Calculated properties

## ZrTiO4 in P21/m, (010) surface, 5.8 Å film
GGA-PBEsol results
electron affinity: 3.50 eV

## CdZnSeTe in R3m
GGA-PBEsol results
ΔHf: -0.49 eV atom⁻¹

## IrCoNiSi6 in Imm2
MACE-MPA-0 (machine-learned potential) results
ΔHf: -0.46 eV atom⁻¹

## TaTiSi2(11-20) surface in P-6m2, film 5.8 angstroms in thickness
PET-OMAD-S (machine-learned potential) results
surface energy per unit area: 1.95 J m-2

## Sn2GeSiO8 in C2/m, neutral Ge-on-Sn antisite, 36-atom cell, from the pure elements
GGA-PBEsol results
remark: doubtful: it includes the strain energy of another functional's geometry
formation energy E_f: -0.70 eV

## PtTiSi2 in Pmn2_1
LDA results
remark: doubtful: it includes the strain energy of another functional's geometry
ΔHf: -0.64 eV atom⁻¹

## iridarsenite (iridium diarsenide) in P2_1/c, (010)-oriented surface, film 6.1 angstroms in thickness
GGA-PBE results
remark: doubtful: it includes the strain energy of another functional's geometry
surface energy per unit area: 1.32 J m-2

## niobium phosphide(110) surface in I4_1md, film 4.7 angstroms in thickness
LDA results
work function Φ: 4.88 eV

## Ti3TaSi4 in Pmmm
SCAN results
D(E) averaged from about 0.4 eV below to about 0.4 eV above EF: 0.539 states/eV per atom

## BiScSb2Te6 in Pm, two-dimensional (2D) nanosheet, 1L
LDA results
remark: doubtful
electron affinity: 4.60 eV

## SnGeSi4O12 in C2
HSE06@PBE results
theoretical VBM–CBM gap: 5.71 eV

## TiGeSi in Fdd2
optB86b-vdW results
remark: doubtful: it includes the strain energy of another functional's geometry
ΔHf: -0.48 eV atom⁻¹

## Pd2SeO in Fmmm
MACE-MPA-0 (machine-learned potential) results
ΔHf: -0.29 eV atom⁻¹

## HfZr3Si4Se2S2 in I4mm
GGA-PBEsol results
bulk modulus: 123 GPa

## Al2In2Se3Te3, neutral Te antisite on the In site (Te_In) (5-fold site) in a sheet, 20-atom simulation cell, with respect to the elemental phases
GGA-PBE results
formation energy E_f: 1.44 eV

## L12 Pt3Ag(111) surface in Pm-3m, film 6.8 angstroms in thickness
RPBE results
remark: doubtful: it includes the strain energy of another functional's geometry
surface energy per unit area: 0.92 J m-2

## MgZnO2 in P3m1, Ag substituting for Zn, under +0.8% of biaxial strain in the (0001) plane, 1 in 9
GGA-PBE results
unit cell dimension a: 3.326 Å
c lattice constant: 5.235 Å
mean distance between the dopant and its 4 nearest neighbours: 2.240 Å
relative variation of the volume per atom: 1.371 %

## AgMo4(010) surface in Fmmm, film 4.4 angstroms in thickness
LDA results
D(E) averaged from about 0.2 eV below to about 0.2 eV above EF: 0.774 states/eV per atom

## titanium orthosilicate in F-43m, neutral Si vacancy (V_Si), calculated in a cell of 24 atoms
GGA-PBE results
total spin moment per cell: 4 μ_B
maximum atom-resolved spin moment: 0.694 μ_B

## bismuth iodide in P-31m, two-dimensional (2D) nanosheet, 1L
PBE+D3(BJ) results
ΔHf: -0.72 eV atom⁻¹

## CdZnTe2 in R3m, neutral Cd vacancy, 28-atom cell
PBE+D3(BJ) results
remark: doubtful: the moment doesn't fit the electron count, so bands are partly filled on this k-mesh
theoretical widest band gap in the vicinity of the Fermi level: 0.786 eV
theoretical HOMO-LUMO gap: 0.000 eV

## PbSO3 in Pnma, (001) surface, 10.2 Å film
GGA-PBEsol results
surface energy per unit area: 0.26 J m-2

## SnGeO4 in P-421m, (100) surface, 9.2 Å film
GGA-PBE results
electron affinity: 6.27 eV

## InGaSe2, neutral Se vacancy (next to 3 Ga) in a sheet, under +2% of biaxial strain in its plane, 36-atom cell
HSE06@PBE results
remark: doubtful
electron affinity: 4.83 eV